Computed values

When ZrCa$_{2}$S$_{4}$(111) surface (Pbam, orthorhombic) (terminated by 2 S over Ca) is calculated with DFT-r2SCAN, the mean of the two principal surface stresses (tension positive) is 0.2 N/m. We ran DFT-r2SCAN on Ti$_{3}$Ge(110) surface (I$\bar{4}$, tetragonal) (terminated by Ti over Ti and TiGe) and found that its mean of the two principal surface stresses (tension positive) is -0.4 N/m. We ran r²SCAN+rVV10 on Ba$_{2}$SiTe$_{2}$S$_{2}$(001) surface (P2$_{1}$/m, monoclinic) (terminated by Ba over Te) and found that its mean of the two principal surface stresses (tension positive) is 0.3 N/m. When Nb$_{2}$CrSe$_{4}$(20$\bar{1}$) surface (C2/m, monoclinic) (terminated by Se over Se and Nb) is calculated with DFT-r2SCAN, the mean of the two principal surface stresses (tension positive) is 0.9 N/m. We ran DFT-r2SCAN on Sc$_{6}$GeS$_{5}$(131) surface (C2/m, monoclinic) (terminated by Sc$_{6}$GeS$_{5}$ over Sc$_{6}$GeS$_{5}$) and found that its mean of the two principal surface stresses (tension positive) is 1.7 N/m. We ran r²SCAN+rVV10 on a (100)-oriented surface of copper barium tin selenide (BaCu$_{2}$SnSe$_{4}$) (Ama2, orthorhombic) (terminated by a half-occupied layer of Ba over Se) and found that its mean of the two principal surface stresses (tension positive) is 0.2 N/m. We ran DFT-r2SCAN on TaTiC$_{2}$(0001) surface (R$\bar{3}$m, rhombohedral) (terminated by a half-occupied layer of Ti over C) and found that its mean of the two principal surface stresses (tension positive) is -1.1 N/m. We ran DFT-r2SCAN on the (101) surface of ScFeSi (Pnma) (ending in ScSi over Sc) and found that its mean of the two principal surface stresses (tension positive) is 0.3 N/m. When Hf$_{3}$Si(101) surface (I4/mmm, tetragonal) (terminated by a half-occupied layer of Si over Hf) is calculated with DFT-r2SCAN, the mean of the two principal surface stresses (tension positive) is 2.4 N/m. We ran DFT-r2SCAN on MnNiSe$_{2}$(10$\bar{1}$0) surface (P$\bar{3}$m1, trigonal) (terminated by Se over NiMn) and found that its mean of the two principal surface stresses (tension positive) is 1.3 N/m. We ran DFT-r2SCAN on the (01-1) surface of AgScCr2O8·2H2O (P-1) (ending in H over half a plane of Ag and OH) and found that its mean of the two principal surface stresses (tension positive) is -0.7 N/m. When a (1 0 1)-oriented CeCu₂Ge₂ surface (I4/mmm) (outermost layer a half-occupied layer of Ce, subsurface Cu) is calculated with DFT-r2SCAN, the mean of the two principal surface stresses (tension positive) is 1.0 N/m.